Within r2SCAN+rVV10, a surface Si atom (bonded to 3 O and Cl; 2.4 Å below the surface's top heavy atom; one of 4 alike) of α-cristobalite SiO2(101) at a surface chlorine coverage of 4.9 nm⁻² is found to have an internuclear distance of the silicon-oxygen bond of 1.61 Å and an internuclear distance of the silicon-chlorine bond of 2.02 Å.